Task: estimate the AM05 result for PtFe₂Co (P4/mmm) (remark: not the ground state).
Answer: calculated band gap 0.00 eV